LiSbO<sub>2</sub> (#15) / G0W0 with spin-orbit coupling / theoretical band-gap energy 3.57 eV
AgCdGaTe<sub>3</sub> (#8) / HSEsol / theoretical band-gap energy 0.71 eV
HgGa<sub>4</sub>As<sub>4</sub>S (#160) / HSE06 / theoretical band-gap energy 1.03 eV
Ti<sub>2</sub>Co<sub>2</sub>GeTe (#122) / DD-r2SCANH with spin-orbit coupling / theoretical band-gap energy 1.48 eV